First-principles data

compound, space group, case, method, calculated bandgap [eV]
ordered Ga₀.₅Al₀.₅N, "P3m1, trigonal", "+2% biaxial strain parallel to (0001), zero out-of-plane strain", GW (G0W0@PBE), 3.96
Li2TaNbO6, R3, +1% biaxial strain in the (11-20) plane, HSE06@PBE, 5.38
ordered FeSe₀.₅Te₀.₅, -, atomically thin sheet, RPBE, 0.00
AgS, "F4̄3m, cubic", lattice parameters set to AgSe values, LDA, 0.00
wurtzite tin carbide, -, under biaxial strain of +1.5% in the (0001) plane, GLLB-SC, 1.06
Pb2SO5, C2/m, -, HSE06@PBE, 4.27
ordered WS₀.₅Se₁.₅, "P3m1, trigonal", -, PBE+D3(BJ), 0.81
GeSi₂O₆, "C222, orthorhombic", under biaxial strain of +1% in the (010) plane, HSE06@PBE, 6.52